compound & space group & case & functional & remark & result \\
\hline
zincblende boron nitride & - & P substitutional on B, neutral & DFT-PBEsol & from a small supercell, whose images affect the defect strongly & d(P–B) to the closest B atom 1.91 Å; spring constant for stretching between phosphorus and the closest boron atom 13.1 eV/Å² \\
zinc-blende BP & F-43m & - & DFT-HSE06 & - & shortest P–B distance around P (×4) 1.96 Å; P–B stretching force constant for the 4 nearest B neighbors 10.1 eV/Å² \\